HSE06 run on 6.25 cat.% Y-doped tetragonal ZrO2 (P42/nmc) with 1.56% compensating plus 3.12% uncompensated vacancies on the O sites, zero pressure, one Zr30Y2O61 SQS (remark: not checked against measurements) finished: calculated band gap (counting any defect levels) = 2.02 eV